Simulation summary

formula & space group & system & method & remark & result \\
\hline
orthorhombic ordered Mg$_2$Ge$_{0.5}$Si$_{0.5}$O$_4$ & Ima2, No. 46 & Ag substituting for Mg (site 1 of 4), 1 out of 8 & GGA-PBE & doubtful: the moment doesn't fit the electron count, so bands are partly filled on this k-mesh & net spin moment of the cell 0.501 μB; largest spin moment on one atom 0.217 μB \\
trigonal ordered Hf$_{0.5}$Zr$_{0.5}$SSe & P3m1, No. 156 & In substituting for Hf, 25% In doping, +2.4% biaxial strain in the (0001) plane & PBE+D3(BJ) & - & lattice constant a 3.759 Å; lattice constant c 11.61 Å; mean distance from the doped site to its 6 nearest neighbours 2.707 Å; change in volume per atom -0.677 % \\